First-principles data

We ran DFT-LDA on Ta replacing vanadium in vanadium molybdenum chromium nitride VMo<sub>2</sub>CrN<sub>4</sub> (No. 156) (1 in 4) and found that its N(E) within ~0.4 eV of E<sub>F</sub> is 0.433 states/eV per atom, its net μ<sub>spin</sub> per cell is 0.001 Bohr magnetons and its maximum local spin moment is 0.001 Bohr magnetons.

When a neutral missing C atom in a sheet of NiCuC<sub>4</sub>N<sub>4</sub> (20-atom cell) is calculated with HSE06 hybrid DFT, the E<sub>vac</sub> − E<sub>VBM</sub> is 7.59 eV.